When K substituting for Sr in SrAuP [P213] (1 in 8) is calculated with r²SCAN, the lattice constant a is 6.613 Å, the mean distance from the doped site to its 11 nearest neighbours is 3.419 Å and the change in volume per atom is -0.229 %.
When a strontium dopant on a rubidium site (Sr_{Rb}) (next to 3 Bi and 6 K) in Rb2K4SbBi [P-6m2, hexagonal] (25% Sr doping) is calculated with r²SCAN, the lattice constant a is 6.204 Å, the lattice constant c is 11.01 Å, the mean distance from the doped site to its 9 nearest neighbours is 3.957 Å and the change in volume per atom is -1.927 %.
We ran r²SCAN on Ga3PtRu2 [Cmmm, orthorhombic] and found that its lattice constant a is 4.194 Å, its lattice constant b is 12.74 Å, its lattice constant c is 3.104 Å, its density is 12.14 g/cm³, its mean distance to the nearest neighbour is 2.592 Å and its shortest distance between two atoms is 2.571 Å.
When a cadmium dopant on a manganese site (Cd_{Mn}) in Sn4FeMn [I422, tetragonal] (site fraction 1/4) is calculated with r²SCAN, the lattice constant a is 6.815 Å, the lattice constant c is 5.407 Å, the mean distance from the doped site to its 10 nearest neighbours is 2.975 Å and the change in volume per atom is 4.129 %.
When an antimony dopant on a bismuth site (Sb_{Bi}) (next to 3 Al and 1 Ga) in ordered Ga0.5Al0.5Bi [R3m, rhombohedral] (site fraction 1/14) is calculated with r²SCAN, the lattice constant a is 4.489 Å, the lattice constant c is 21.98 Å, the mean distance from the doped site to its 4 nearest neighbours is 2.688 Å and the change in volume per atom is -0.708 %.
When a fluorine dopant on a nitrogen site (F_{N}) (next to 3 Hf and 3 Sc) in Hf2Sc3N4 [C2/m, monoclinic] (site fraction 1/12) is calculated with r²SCAN, the lattice constant a is 10.66 Å, the lattice constant b is 3.218 Å, the lattice constant c is 7.861 Å, the mean distance from the doped site to its 6 nearest neighbours is 2.372 Å and the change in volume per atom is 0.567 %.
When Fe substituting for Mg in MgC2 [P42/mnm] (1 in 16) is calculated with r²SCAN, the lattice constant a is 3.926 Å, the lattice constant c is 4.859 Å, the mean distance from the doped site to its 2 nearest neighbours is 1.976 Å and the change in volume per atom is -2.040 %.
We ran r²SCAN on PdPt14W [P4/mmm, tetragonal] and found that its lattice constant a is 5.567 Å and its lattice constant c is 7.874 Å.